| formula | space group | case | theory | remark | result |
|---|---|---|---|---|---|
| Mo2Ag3Co3 | Amm2 | - | PET-OMat-S (machine-learned potential) | - | formation energy per atom 0.49 eV/atom |
| LaCoNb2O7Br | P4/mmm | -0.75% biaxial strain in the (001) plane | r²SCAN | - | lattice constant a 3.858 Å; c-axis length 11.90 Å; ρ_calc 5.393 g/cc; mean nearest-neighbour distance 2.052 Å; distance from bromine to the closest atom in its first coordination shell 2.728 Å; longest Br–neighbour distance in the first coordination sphere 2.728 Å |
| CsTiI3 | P63/mmc | +1% biaxial strain in the (10-10) plane | MS-PBEl | - | DOS near E_F (about ±0.2 eV) 0.812 states/eV per atom; DOS spin polarization near E_F 100 %; maximum spin magnetic moment on a single atom 1.558 Bohr magnetons |
| triclinic Ti-Fe-Co-In compound Ti₈FeCo₃In₄ | P1 | at 8 gigapascals | LDA | - | DOS near E_F (about ±0.4 eV) 0.895 states/eV per atom |
| triclinic Au₄AlGa₃O₈ (gold aluminum gallium oxide) | P1 | - | r²SCAN | - | ρ_calc 8.214 g/cc; mean nearest-neighbour distance 1.898 Å; lattice constant a 5.602 Å; lattice parameter b 5.711 Å; c-axis length 7.279 Å; average distance from the Au site to the atoms in its nearest-neighbour shell 2.345 Å |
| orthorhombic ZnNiO₂ (zinc nickel oxide) | Pmmm | - | LDA+U | - | theoretical band-gap energy 2.50 eV |
| MgAuB4 | P6/mmm | - | LDA | - | atomic volume 9.6 Å^3/atom |
| rhombohedral Ta-Co-Ni-Al compound Ta₈Co₃NiAl₁₂ | R3̄m | - | TASK | - | theoretical band-gap energy 0.00 eV |
| tetragonal Pd-In-Sn compound Pd₉InSn₂ | P4/mmm | - | GGA-PBEsol | - | DOS near E_F (about ±0.4 eV) 0.628 states/eV per atom |
| cubic Mn₇Si (manganese silicide) | Fm3̄m | - | GGA-PBEsol | doubtful | DOS near E_F (about ±0.2 eV) 1.298 states/eV per atom; DOS spin polarization near E_F 10.76 %; maximum spin magnetic moment on a single atom 1.455 Bohr magnetons |
| tetragonal Ba₂ScBiN₆ (barium scandium bismuth nitride) | P4/mmm | under uniaxial strain of +1.6% in the [110] direction | CHGNet 0.3.0 (machine-learned potential) | - | strain energy E_s 0.895 meV per atom; uniaxial tensile stress (negative in compression) 1.048 GPa |
| tetragonal MgCdSn₂Sb₄ (magnesium cadmium tin antimonide) | I4̄ | lattice parameters set to MgZnSn₂Sb₄ values | HISS | - | theoretical band-gap energy 1.23 eV |